DFT results

r2SCAN+rVV10 gives Y2Se3 (P2_1/m, no. 11) (using the Bi2Se3 cell parameters) a calculated band gap of 1.8 eV.
DFT (PBEsol) predicts that MgZn3Si2O8 (Cm) has an electron effective mass of 0.30 electron masses.